DFT results

formula	space group	case	functional	remark	result
ordered Ge₀.₅Si₄.₅C	Pmm2, #25	point defect P_{Si} (site 2 of 9), 1 in 36	r2SCAN+SOC	doubtful: it includes the strain energy of another functional's geometry	substitution energy E_sub -0.21 eV
FrPbCO₃F	P6̄m2, #187	(112̄0) surface, 13.5 Å film	MS-B86bl	-	ionization potential 5.27 eV
Sc₂HfCu	P4/mmm, #123	-	DFT (LDA)	doubtful: it includes the strain energy of another functional's geometry	formation enthalpy -0.06 eV atom⁻¹
Sc₄InGaN₂	P6̄m2, #187	point defect Se_{N}, 1 in 8	MACE-MPA-0 (machine-learned potential)	-	substitution energy E_sub 2.27 eV
Ta₄NbWP₆	Imm2, #44	-	DFT-HSE06	-	DOS near E_F (about ±0.4 eV) 0.186 states/eV per atom
Y3RhPd2In2Sn	Amm2	-	DFT-PBEsol	-	Θ_D (elastic) 259.9 K
In₃GaAl₂N₆	R3, #146	point defect Al_{In}⁰, 24-atom cell, from the pure elements	DFT-HSE06	-	ΔE_f -3.39 eV
Ta₅MoN₆	P31m, #157	point defect V_{Ta}⁰ (6-fold site), 36-atom cell	r2SCAN+SOC	-	DOS near E_F (about ±0.4 eV) 0.170 states/eV per atom
YRu₂AsP	Fmm2, #42	-	HISS+SOC	-	DOS near E_F (about ±0.4 eV) 0.242 states/eV per atom
BeZnS2	I-42d	neutral Zn vacancy, 32-atom cell, from the pure elements	DFT-HSE06	doubtful: it includes the strain energy of another functional's geometry	ΔE_f 4.54 eV
Ta₃Nb₂VC₆	C2/m, #12	(010) surface, 14.0 Å film	PET-OMat-S (machine-learned potential)	-	E_surf 2.83 J m-2
Sr₂Ni₄GeSi	P3̄m1, #164	(101̄0) surface, 7.0 Å film	DFT-PBEsol	-	DOS near E_F (about ±0.2 eV) 0.719 states/eV per atom